Crystal  Symmetry  Case  Functional  Remark  Result
diamond cubic Si  Fd-3m  interstitial C, neutral, 1e20 defects/cm³  PBEsol (partly with r2SCAN force constants) + T-matrix and Boltzmann transport  the same calculation in r2SCAN missed its lab check; rough, as its electronic state depends on the k-points; rough, as it relaxed to another structure than r2SCAN's; that move may be an artifact of one k-point; rough, as its distortion may be an artifact of one k-point  average phonon-defect scattering rate at 1 THz 1.6 ns⁻¹; average phonon-defect scattering rate at 1.5 THz 20 ns⁻¹; average phonon-defect scattering rate at 2 THz 270 ns⁻¹; average phonon-defect scattering rate at 3 THz 190 ns⁻¹; average phonon-defect scattering rate at 4 THz 120 ns⁻¹; average phonon-defect scattering rate at 6 THz 110 ns⁻¹
bare wurtzite ZnO(10-10) surface  -  N atom (in C3H8N; bonded to 2 C, and to 2 Zn of the surface) of the adsorbed product of the step Hf(NEtMe)4 → Hf(NEtMe)3* + NEtMe*, coverage = 0.75/nm2  PBEsol ΔSCF on r2SCAN+rVV10 geometries  not checked against measurements; the product may have lower forms  N 1s BE shift with respect to N attached to 2 C and one Hf in gas-phase tetrakis(ethylmethylamino)hafnium 0.16 eV